Formula  Symmetry  Theory  Remark  Result
ScZrSi2  P21/m  the RPA on formation and cohesion (on PBEsol's orbitals)  from hcp Zr  energy of formation from the elements within the RPA -0.87 eV atom⁻¹
CsAlF4  P4/mmm  the RPA on formation and cohesion (on PBEsol's orbitals)  -  energy of formation from the elements within the RPA -3.57 eV atom⁻¹; RPA cohesive energy 4.61 eV atom⁻¹
KAuS2  P4/mbm  the RPA on formation and cohesion (on PBEsol's orbitals)  -  energy of formation from the elements within the RPA -0.63 eV atom⁻¹; RPA cohesive energy 2.98 eV atom⁻¹
ZrOs  Pm-3m  the RPA on formation and cohesion (on PBE's orbitals)  -  energy of formation from the elements within the RPA -0.57 eV atom⁻¹; RPA cohesive energy 7.62 eV atom⁻¹